First-principles data

monoclinic Ge3CSi12 in Pm by PET-OMAD-S (machine-learned potential) → energy of mixing from GeSi3 and CSi3 in the R3m structure 39.93 meV/atom